Compound; System; Functional; Remark; Reaction energy (each species adsorbed separately) [eV]
elementary step SiH4* → SiH3* + H* on the Pt-precovered (17.7 per nm²) Si-terminated PtSi(011) surface, axes b < a < c; A = 1.58 nm²; optB88-vdW//rev-vdW-DF2; "not checked against measurements; an adsorbed state may be short-lived; it may split as it lands; a bond is so stretched that an adsorbate may be little more than its pieces"; -1.71
CH3CH2OH* → CH3CHOH* + H* on Ru(0001) with 3.1 nm⁻² of preadsorbed N,N'-dimethylacetamidinate; 1.59 nm² cell, Me-amd: N,N'-dimethylacetamidinate; r2SCAN+rVV10//rev-vdW-DF2; not checked against measurements; 0.23